{"compound": "gallium aluminum nitride GaAlN₂", "space_group": "P3m1, no. 156", "method": "SevenNet-0 (machine-learned potential)", "remark": "without LO-TO splitting", "highest optical phonon frequency at Γ [1/cm]": 660}
{"compound": "intermetallic CoFe₂", "space_group": "Fmmm, no. 69", "system": "(001) plane strained biaxially by -1%", "method": "MEAM (force field)", "elastic strain energy [meV/atom]": 2.614, "mean biaxial stress (tension positive) [GPa]": -3.712}
{"compound": "iron tantalum oxide FeTa₂O₆", "space_group": "P4₂/mnm, no. 136", "observed": "ordered moment 4.08 μB (for Fe)", "method": "DFT-PBE", "largest local spin magnetic moment μ_spin [μ_B]": 3.507}
{"compound": "Hg₅SeTe₄", "space_group": "I4/mmm, no. 139", "method": "PET-OMAD-S (machine-learned potential)", "formation energy per atom [eV atom⁻¹]": -0.07}
{"compound": "AlTi₆SiC₄", "space_group": "P6̄m2, no. 187", "system": "at a pressure of 2 GPa", "method": "MACE-MPA-0 (machine-learned potential)", "volume [Å3/atom]": 12.2}
{"compound": "lead bromide PbBr₂", "system": "2D slab", "method": "PBE0@PBE", "E_vac − E_VBM [eV]": 7.97}
{"compound": "nickel telluride NiTe₂", "space_group": "P3̄m1, no. 164", "system": "at the lattice parameters of PtTe₂", "method": "rev-vdW-DF2", "remark": "doubtful", "Drude plasma energy ħω_p averaged over directions [eV]": 4.506, "intraband plasma frequency ω_p (E ∥ ab) [eV]": 4.668}
{"compound": "intermetallic Pd₈In₃Bi", "space_group": "P6̄m2, no. 187", "system": "at the lattice parameters of Ni₈In₃Bi", "method": "vdW-DF-C09", "density of electronic states g(E) within roughly 0.4 eV on either side of the Fermi level [states/eV per atom]": 0.342}